r²SCAN+rVV10 with HSE06 band edges run on rhombohedral RbSmS2(0001) on top of cubic MgO(100) (remark: 4f levels left out) finished: Ev(RbSmS2) - Ev(MgO) = 3.92 eV, Ec(RbSmS2) - Ec(MgO) = 0.320 eV
r²SCAN+rVV10 with HSE06 band edges run on cubic InP(110) on top of monoclinic SrBiO3(010) finished: Ev(InP) - Ev(SrBiO3) = 0.267 eV, Ec(InP) - Ec(SrBiO3) = 0.559 eV
r²SCAN+rVV10 with HSE06 band edges run on cubic LaAlO3(110) on top of tetragonal CuGaSe2(110) finished: Ev(LaAlO3) - Ev(CuGaSe2) = -3.26 eV, Ec(LaAlO3) - Ec(CuGaSe2) = 0.249 eV
r²SCAN+rVV10 with HSE06 band edges run on orthorhombic As2O5(101) on top of monoclinic Te2O5(10-1) finished: Ev(As2O5) - Ev(Te2O5) = 0.251 eV, Ec(As2O5) - Ec(Te2O5) = 0.705 eV